When the 193Ir Mössbauer spectrum of MgIrPt$_2$ in Cmmm is calculated with r²SCAN, the iridium isomer shift referenced to metallic iridium is -0.36 mm/s.

When the 193Ir Mössbauer spectrum of RbCuIrCl$_6$ in C2 is calculated with r2SCAN+rVV10, the iridium isomer shift referenced to metallic iridium is -1.81 mm/s.

When the 193Ir Mössbauer spectrum of W$_2$RhIr in Pmmm is calculated with r²SCAN, the iridium isomer shift referenced to metallic iridium is 0.90 mm/s.

We ran r²SCAN on the 193Ir Mössbauer spectrum of Sc$_3$Ir$_2$In$_3$ in P$\bar{6}$2m and found that its iridium isomer shift referenced to metallic iridium is 1.24 mm/s.

When the 193Ir Mössbauer spectrum of K$_2$Nd$_2$IrO$_7$ in R$\bar{3}$c is calculated with r²SCAN, the iridium isomer shift referenced to metallic iridium is 1.08 mm/s.

When the 193Ir Mössbauer spectrum of TiIr$_2$Pd in P4/mmm is calculated with r²SCAN, the iridium isomer shift referenced to metallic iridium is 0.69 mm/s.

We ran r²SCAN on the 193Ir Mössbauer spectrum of Ag$_3$IrF$_7$ in Cm and found that its iridium isomer shift referenced to metallic iridium is -1.81 mm/s.

We ran r²SCAN on the 193Ir Mössbauer spectrum of Sc8IrZn2 in C2/m and found that its iridium isomer shift referenced to metallic iridium is 2.45 mm/s.

When the 193Ir Mössbauer spectrum of MnRuIrAl in F$\bar{4}$3m is calculated with r²SCAN, the iridium isomer shift referenced to metallic iridium is 0.12 mm/s.

We ran r²SCAN on the 193Ir Mössbauer spectrum of MgNbFeIr in F$\bar{4}$3m and found that its iridium isomer shift referenced to metallic iridium is 1.56 mm/s.

When the 193Ir Mössbauer spectrum of Rb$_3$Rh$_2$IrSe$_6$ in C2/m is calculated with r²SCAN, the iridium isomer shift referenced to metallic iridium is -1.07 mm/s.

When the 193Ir Mössbauer spectrum of YHfRhIr in F$\bar{4}$3m is calculated with r²SCAN, the iridium isomer shift referenced to metallic iridium is 1.85 mm/s and the nuclear quadrupole splitting of Ir is 0.00 mm/s.

We ran r²SCAN on the 193Ir Mössbauer spectrum of LiIrGa$_2$ in Fm$\bar{3}$m and found that its iridium isomer shift referenced to metallic iridium is 0.40 mm/s and its nuclear quadrupole splitting of Ir is 0.00 mm/s.

We ran r²SCAN on the 193Ir Mössbauer spectrum of Ca$_2$IrPt$_3$Al$_4$ in P$\bar{4}$m2 and found that its iridium isomer shift referenced to metallic iridium is 0.21 mm/s.

When the 193Ir Mössbauer spectrum of GeIrSe in P2$_1$/c is calculated with r²SCAN, the iridium isomer shift referenced to metallic iridium is -0.58 mm/s.

When the 193Ir Mössbauer spectrum of Ni$_5$Ir$_4$Si$_4$ in I4/m is calculated with r²SCAN, the iridium isomer shift referenced to metallic iridium is -0.45 mm/s.

When the 193Ir Mössbauer spectrum of Y$_3$Ir$_2$Si$_4$ in C2/m is calculated with r²SCAN, the iridium isomer shift referenced to metallic iridium is 1.08 mm/s.

We ran r²SCAN on the 193Ir Mössbauer spectrum of ZrTaMn$_2$Ir$_2$Al$_2$ in P$\bar{4}$m2 and found that its iridium isomer shift referenced to metallic iridium is 0.95 mm/s.

When the 193Ir Mössbauer spectrum of Y$_3$Ir$_2$Zn$_9$ in Immm is calculated with r²SCAN, the iridium isomer shift referenced to metallic iridium is -0.14 mm/s.

We ran r2SCAN+rVV10 on the 193Ir Mössbauer spectrum of IrSb$_3$S$_6$ in P2$_1$/m and found that its iridium isomer shift referenced to metallic iridium is -0.72 mm/s.

We ran r²SCAN on the 193Ir Mössbauer spectrum of TiCoIr2 in P4/mmm and found that its iridium isomer shift referenced to metallic iridium is 1.09 mm/s.

We ran r²SCAN on the 193Ir Mössbauer spectrum of CaTi$_2$IrO$_8$ in Cmmm and found that its iridium isomer shift referenced to metallic iridium is 0.64 mm/s.